First-principles data

compound	case	method	remark	result
a 3-atom Bi cluster on 4H-SiC(0001), with one H on each top Si atom	lowest form found, unreacted with the surface	r2SCAN+rVV10	this method missed its lab check	E_bind per atom, free-atom reference (positive = stable) 1.60 eV
Sb_3 cluster on the bare buckled-dimer Ge(100) surface in its p(2×2) cell	lowest form found, unreacted with the surface	r2SCAN+rVV10	this method missed its lab check	E_bind per atom, free-atom reference (positive = stable) 3.04 eV
supported Sn4 cluster on low-cristobalite SiO2(101) covered with OSiMe3 at 2.4 groups/nm² and OH at 2.4 groups/nm²	lowest form found, unreacted with the surface	HSE06+D3(BJ)//r2SCAN+rVV10	the same calculation in r2SCAN+rVV10 missed its lab check; may include a change of the surface itself	E_bind per atom, free-atom reference (positive = stable) 2.46 eV; energy to split into supported clusters of 2 and 2 atoms 3.23 eV
a 3-atom Mn cluster on bare Si(100), with buckled dimers (p(2×2))	lowest form found, unreacted with the surface	DFT-PBEsol	the same calculation in r2SCAN+rVV10 missed its lab check; an atom lies within the surface; the flat form isn't level	E_bind per atom, free-atom reference (positive = stable) 3.57 eV
a 4-atom Mn cluster on a free monolayer of MoS2, with one top S in 16 missing	lowest form found, unreacted with the surface	r2SCAN+rVV10	this method missed its lab check; its magnetic state differs between methods; the flat form isn't level	E_bind per atom, free-atom reference (positive = stable) 2.38 eV
a 3-atom Sn cluster on Ag(111)	lowest form found, unreacted with the surface	DFT-PBEsol	the same calculation in r2SCAN+rVV10 missed its lab check; the program warned about an electronic state	E_bind per atom, free-atom reference (positive = stable) 3.70 eV
a 2-atom Pt cluster on monolayer 1T-PtSe2	lowest form found, unreacted with the surface	rev-vdW-DF2	the same calculation in r2SCAN+rVV10 missed its lab check; rests on an intact structure that is metastable against reacting with the surface; the program warned about an electronic state	E_bind per atom, free-atom reference (positive = stable) 3.52 eV
a 6-atom W cluster on bare rutile TiO2(110)	lowest form found, unreacted with the surface	HSE06+D3(BJ)//r2SCAN+rVV10	the same calculation in r2SCAN+rVV10 missed its lab check; the program warned about an electronic state; depends on the slab's thickness	E_bind per atom, free-atom reference (positive = stable) 5.66 eV
a 3-atom Pd cluster on TiN(111), with a full layer of F in the places of the next N	lowest form found, unreacted with the surface	RPBE	the same calculation in r2SCAN+rVV10 missed its lab check; rests on an intact structure that is metastable against reacting with the surface; an idealized termination	E_bind per atom, free-atom reference (positive = stable) 1.06 eV
Pt_5 on clean RuAl(110)	lowest form found, unreacted with the surface	DFT-PBEsol	the same calculation in r2SCAN+rVV10 missed its lab check; a larger cell may hold a lower, longer shape; the program warned about an electronic state	E_bind per atom, free-atom reference (positive = stable) 6.34 eV